Simulation summary

Q: What does rVV10 give for a free-standing 2D crystal of monoclinic Pd2GeO6 (C2/m) (3-layer stack)?
A: The cleavage energy is 0.5 J/m².

Task: estimate the PBEsol+DMFT result for orthorhombic vanadium gold silicide (V12AuSi3) (Pmmm).
Answer: largest lasting moment of a d shell in the paramagnet 0.417 μB and largest instantaneous moment of a d shell 1.919 μB

Task: estimate the DFT-LDA result for the (110) tetragonal ordered Ta1.5Nb0.5Mn surface (P4/mmm) (t_film = 8.7 Å).
Answer: density of states within about 0.2 eV of the Fermi level 1.098 states/eV per atom

Q: What does rev-vdW-DF2 give for the (001) surface plane of monoclinic PbSeO4 (lead selenate) (P2_1/c) (t_film = 7.0 Å)?
A: The electron affinity is 4.3 eV.

Q: What does r²SCAN give for orthorhombic V-Mo-Fe compound V2MoFe (Pmma) (remark: doubtful)?
A: The bulk modulus is 171 GPa.

Task: estimate the r²SCAN result for orthorhombic Pt-Pd-Ni compound Pt5PdNi6 (Immm).
Answer: lattice constant a 3.829 Å, lattice constant b 7.136 Å, lattice constant c 11.49 Å, density 15.17 g/cm³, mean distance to the nearest neighbour 2.613 Å and mean distance from Ni to its 12 nearest neighbours 2.647 Å

Task: estimate the GGA-PBEsol result for tetragonal Mn2Fe2Co2GaAl (P-4m2).
Answer: lattice constant a 3.970 Å and lattice constant c 5.625 Å

Task: estimate the r2SCAN+D3(BJ)-ATM result for the (100) surface plane of tetragonal Ag3AsS4 (silver thioarsenate) (I-42m) (t_film = 14.1 Å).
Answer: ionization potential 6.1 eV

Q: What does DFT-LDA give for a Ge-on-Ga substitution (Ge_Ga) in tetragonal Ga2S3 (gallium(III) sulfide) (I4_1md) (doped with 25% germanium)?
A: The calculated widest gap near the Fermi level is 0.681 eV and the calculated gap between filled and empty levels is 0.000 eV.
In the lab, undoped Ga2S3 (α, monoclinic, Cc) shows an optical gap of 3.44 eV.

Task: estimate the GAM result for the (11-20) rhombohedral Fr2HCl surface (R-3m) (t_film = 14.2 Å).
Answer: ionization potential 3.4 eV

Q: What does HSE give for tetragonal Pt-Pd-Al compound PtPd2Al (I4/mcm)?
A: The density of states within about 0.2 eV of the Fermi level is 0.422 states/eV per atom.

Task: estimate the r2SCAN-L result for monoclinic CdZn2SSe2 (Cm).
Answer: calculated band gap 1.3 eV

Task: estimate the BEEF-vdW result for a Pt-on-Si substitution (Pt_Si) in CaF2-type cobalt disilicide (1 out of 16).
Answer: substitution energy 0.9 eV

Q: What does GGA-PBEsol give for a neutral Ti vacancy defect (Vac_Ti) (site 2 of 4) in orthorhombic Ti-In-Bi compound Ti6InBi (Amm2) (32-atom simulation cell)?
A: The density of states within about 0.4 eV of the Fermi level is 1.296 states/eV per atom.

Q: What does DFT-LDA give for a neutral Se-on-S antisite defect (Se_S) (site 2 of 3) in monoclinic WMoS3Se (Cm) (vs. pure elements, 36 atoms/cell) (remark: doubtful: it includes the strain energy of another functional's geometry)?
A: The formation energy is 0.8 eV.

Q: What does r2SCAN+SOC give for an Ag-on-Pt substitution (Ag_Pt) in orthorhombic Y-Pt compound Y2Pt (Pnma) (1 out of 8)?
A: The density of states within about 0.4 eV of the Fermi level is 0.891 states/eV per atom.

Q: What does r²SCAN give for orthorhombic Fe-Co-Pt compound Fe6Co2Pt (Immm)?
A: The net magnetic moment is 2.4 μB per atom.

Task: estimate the r²SCAN result for a Ta-on-Cu substitution (Ta_Cu) in 2H-copper aluminum oxide (P6_3/mmc) (doped with 12.5% tantalum).
Answer: net spin moment of the cell 2 μB

Q: What does LDA+SOC give for a Bi-on-Sn substitution (Bi_Sn) in tetragonal magnesium silver tin selenide (MgAg2SnSe4) (I-4) (1 out of 4)?
A: The substitution energy is 1.3 eV.

Q: What does r²SCAN give for the (110) surface of Nb5V (C2/m) (6.1 Å film)?
A: The mean distance to the nearest neighbour is 2.617 Å, the distance between the film's outermost nuclei is 4.825 Å and the shortest distance between two atoms is 2.528 Å.

Q: What does r²SCAN give for orthorhombic Ba3SrCa4Bi4S2 (Amm2)?
A: The mean electron effective mass is 0.24 electron masses.

Q: What does vdW-DF-cx give for a neutral S-on-Sn antisite defect (S_Sn) in triclinic lead tin sulfide (PbSnS2) (P-1) (vs. pure elements, 32 atoms/cell) (remark: doubtful: it includes the strain energy of another functional's geometry)?
A: The formation energy is 2.2 eV.

Task: estimate the SevenNet-0 (machine-learned potential) result for a neutral Rb vacancy in RbBrCl2 (P63/mmc) (32-atom cell, from the pure elements).
Answer: formation energy 3.6 eV

Q: What does GGA-PBEsol give for triclinic Ga10AlInSb8As4 (P1)?
A: The volume is 27 Å³ per atom.

Q: What does HSE give for triclinic tantalum vanadium molybdenum carbide (Ta4VMoC4) (P-1)?
A: The density of states within about 0.4 eV of the Fermi level is 0.436 states/eV per atom.

Q: What does SevenNet-0 (machine-learned potential) give for rhombohedral La-Ir-Ag compound La2IrAg (R-3m)?
A: The elastic constant C44 is 17.08 GPa, the Poisson's ratio (Hill average) is 0.393, the longitudinal speed of sound in a polycrystal is 3.058 km/s, the transverse speed of sound in a polycrystal is 1.285 km/s and the elastic Debye temperature is 140.3 K.

Task: estimate the PBEsol+DMFT result for the (100) surface of Pd4AgSn (C2/m) (4.2 Å film).
Answer: calculated band gap 0.0 eV

Task: estimate the HSE result for a Br-on-Te substitution (Br_Te) in tetragonal AuCu2GeTe4 (I-42m) (1 out of 16) (remark: doubtful: it includes the strain energy of another functional's geometry).
Answer: substitution energy -0.4 eV

Q: What does r2SCAN+SOC give for a neutral Te vacancy (next to 1 Hg, 1 Pb and 2 Zn) in PbHgZn2Te4 (Pmm2) (32-atom cell, from the pure elements) (remark: doubtful: it includes the strain energy of another functional's geometry)?
A: The formation energy is 1.2 eV.

Task: estimate the PET-OMAD-S (machine-learned potential) result for the (100) surface of Cu2Zn3 (Fdd2) (6.5 Å film) (remark: doubtful: the cells may differ in a second way, such as a distortion that only some of them made, so their differences needn't come from the stated change).
Answer: surface energy 1.1 J/m²

Q: What does r2SCAN+SOC give for tetragonal Ba-Ag-In compound BaAg3In4 (P4/mmm)?
A: The density of states within about 0.4 eV of the Fermi level is 0.415 states/eV per atom.

Task: estimate the GGA-PBEsol result for CsLiCdTe2 (I-4m2).
Answer: elastic constant C33 29.57 GPa, elastic constant C44 11.57 GPa, Poisson's ratio (Hill average) 0.246, longitudinal speed of sound in a polycrystal 2.672 km/s, transverse speed of sound in a polycrystal 1.550 km/s and elastic Debye temperature 160.4 K